DFT results

GGA-PBEsol gives TiNb$_2$ (P$\bar{3}$m1, #164) a crystallographic density D$_x$ of 7.544 g cm⁻³, an average nearest-neighbor distance of 2.777 Å, a lattice parameter a of 4.585 Å, a lattice constant c of 2.826 Å and an average distance from the Nb site to its 8 nearest neighbors of 2.804 Å.
PET-OMAD-S (machine-learned potential) gives fluorite-type LaH2 (Fm-3m) an elastic stiffness constant C$_{11}$ of 47.66 GPa, an elastic stiffness constant C$_{12}$ of 83.14 GPa and an elastic stiffness constant C$_{44}$ of -12.96 GPa.